First-principles data

With DFT-PBEsol, we obtain for TaTiN2 (space group P31m) an E_f of -1.47 eV atom⁻¹.
Calculations on W4GeSi7 (space group Pmm2) with DFT-HSE06 (remark: doubtful: it includes the strain energy of another functional's geometry) yield an E_f of -0.31 eV atom⁻¹.
Calculations on Ca3MgF8 (space group Immm, orthorhombic) with WC (remark: doubtful: it includes the strain energy of another functional's geometry) yield an E_f of -3.78 eV atom⁻¹.
Calculations on Sn2TiTe6 (space group C2/m, monoclinic) with DFT-HSE06 (remark: doubtful: it includes the strain energy of another functional's geometry) yield an E_f of -0.28 eV atom⁻¹.
Calculations on TiIr2Al (space group I4/mmm, tetragonal) with DFT-r2SCAN yield an E_f of -1.08 eV atom⁻¹.
With DFT-HSE06, we obtain for Lu2PtAg (space group P4/mmm, tetragonal) (remark: doubtful: it includes the strain energy of another functional's geometry) an E_f of -0.87 eV atom⁻¹.
Calculations on InTaO4 (space group Cmmm) with DFT-r2SCAN yield an E_f of -2.58 eV atom⁻¹.
Calculations on Zn5S2SeTe2 (space group Cm, monoclinic) with DFT-PBEsol yield an E_f of -0.59 eV atom⁻¹.
With DFT-HSE06, we obtain for Y2Ni2GeSi (space group P-6m2) an E_f of -0.81 eV atom⁻¹.
Calculations on Cu2Zn4AlSi (space group P-6m2, hexagonal) with SevenNet-l3i5 (machine-learned potential) yield an E_f of 0.01 eV atom⁻¹.
Calculations on Ca2Au2AsP (space group P3m1, trigonal) with OFR2 (remark: doubtful) yield an E_f of -0.92 eV atom⁻¹.
With DFT-r2SCAN, we obtain for TiNiAl2 (space group Cmcm, orthorhombic) an E_f of -0.56 eV atom⁻¹.